Simulation summary

## SiI2 adsorbed on Ru/Si-terminated CsCl-type RuSi(110) precovered with 14.4 F per nm², in-plane cell area 0.97 nm²
rev-vdW-DF2 results
remark: the surface itself rearranges; the layer rearranges into a lower form than its reference; an adsorbed state may be short-lived; the layer has a lower arrangement that the search missed; the search may have missed a lower arrangement of the layer; may include a further rebuilding of the surface; the layer is metastable
d_min(I–Ru), adsorbate I to surface Ru: 2.77 Å
d_min(Si–Ru), adsorbate Si to surface Ru: 2.38 Å
shortest Si(adsorbate)–Si(surface) bond length: 2.63 Å
d_max(I-Si) within the adsorbate: 2.63 Å